Formula & Symmetry & Case & Method & Closest rhenium–nitrogen distance, charge state +3 [Å] & Re off-site displacement, q = +3 [Å] & Closest rhenium–nitrogen distance, charge state +2 [Å] & Re off-site displacement, q = +2 [Å] & Closest rhenium–nitrogen distance, charge state +1 [Å] & Re off-site displacement, q = +1 [Å] \\
\hline
Si2CN4 & #41 & Re atom occupying a Si lattice site & DD-RSH-CAM & 1.77 & 0.03 & 1.81 & 0.09 & 1.83 & 0.17 \\